At the MACE-MPA-0 (machine-learned potential) level, NiPtCu5W in I4mm, no. 107 shows a shear modulus (Hill average) of 58.70 GPa, a Young's modulus (Hill average) of 158.8 GPa, a highest zone-centre vibration of the computed cell of 234.1 cm⁻¹, an energy of mixing from WPt6Ni and WCu6Ni in the P4/mmm structure of -11.41 meV/atom, a Poisson's ratio (Hill average) of 0.352 and a longitudinal speed of sound in a polycrystal of 4.599 km/s.
According to DFT (PBEsol), ZrMgK2SeS3 in Pm, no. 6 has a volume of 23 Å³/atom.